MoReS4, sheet | DFT (LDA) | work function: 4.69 eV
trigonal Hf2N2S (space group P-3m1) | DFT-PBE (remark: without LO-TO splitting) | top optical phonon: 605 cm-1
NbZrGe2O8 (space group P-4m2), at 3 GPa | DFT-PBE (remark: doubtful) | density of states within about 0.4 eV of the Fermi level: 0.175 states/eV per atom
TaTi3Si4 (space group Pmmm), -1.5% uniaxial strain along [100] | DFT-PBEsol | computed band gap: 0.00 eV
orthorhombic Ca3Ti2SnO9 (space group Amm2) | MACE-MPA-0 (machine-learned potential) | lowest optical phonon at the zone centre (negative if imaginary): 117.5 cm⁻¹
CdF2, sheet, +2% biaxial strain in its plane | DFT-PBE | ionization energy: 8.69 eV
trigonal W2Re2S7Se (space group P3m1) | DFT-r2SCAN | density of states within about 0.4 eV of the Fermi level: 0.377 states/eV per atom
tetragonal InAl2P3 (space group I-4m2) | PBE0@PBE | computed band gap: 2.88 eV